L12 AgAu3 (#221) / PW91 (remark: doubtful: it includes the strain energy of another functional's geometry) / ΔH_mix from the Fm-3m end members Au and Ag: -46.69 meV atom⁻¹
L12 Ag3Au (#221) / PET-OMat-S (machine-learned potential) / ΔH_mix from the Fm-3m end members Au and Ag: -55.22 meV atom⁻¹